Task: estimate the r2SCAN on HSE06 geometries result for N at an interstitial site in monoclinic indium gallium zinc oxide in P2/m, No. 10 (Ga and Zn ordered in rows, charge 0, spin 1/2, about Cs symmetry, nucleus: N with 1 O at 1.34 Å, 1 Ga at 1.91 Å and 1 In at 2.18 Å, part of the defect and with the most spin) (remark: in a test radical the isotropic part was over 25% off the all-electron value).
Answer: ¹⁴N isotropic hyperfine coupling constant 52.8 MHz and axial part b of the ¹⁴N hyperfine interaction (A∥ = a_iso + 2b) 38.8 MHz

Q: What does DD-PBE0 on HSE06 geometries give for the vacancy–Hf complex (V_N–Hf_Si) in beta-trisilicon tetranitride (charge 0, spin 1/2, on the N site with 3 Si at a mean 1.73 Å, about Cs symmetry, nucleus: N with 3 Si at 1.73 to 1.74 Å, 5.29 Å from the atom with the most spin, mean of 2 alike)?
A: The ¹⁴N isotropic hyperfine coupling constant is 1.57 MHz, the axial part b of the ¹⁴N hyperfine interaction (A∥ = a_iso + 2b) is 0.17 MHz, the ¹⁴N NQCC is -2.38 MHz and the site spin magnetisation (Voronoi-cell integration) is 0.003 electrons.

Task: estimate the r2SCAN on HSE06 geometries result for interstitial Au in wurtzite GaN in P63mc (charge 0, spin 1/2, about C1 symmetry, nucleus: N with 4 Ga at 1.91 to 1.97 Å, 1.91 Å from the atom with the most spin) (remark: in a test radical the isotropic part was over 25% off the all-electron value).
Answer: ¹⁴N isotropic hyperfine coupling constant 33.0 MHz and axial part b of the ¹⁴N hyperfine interaction (A∥ = a_iso + 2b) 4.40 MHz

Q: What does r2SCAN on HSE06 geometries give for the N–N complex (N_O–N_O) in magnesium monoxide (charge +3, spin 1/2, about C2v symmetry, nucleus: N with 1 N at 1.19 Å and 4 Mg at 1.98 to 2.51 Å, part of the defect, 1.19 Å from the atom with the most spin) (remark: in a test radical the isotropic part was over 25% off the all-electron value)?
A: The ¹⁴N isotropic hyperfine coupling constant is 15.1 MHz and the axial part b of the ¹⁴N hyperfine interaction (A∥ = a_iso + 2b) is 25.5 MHz.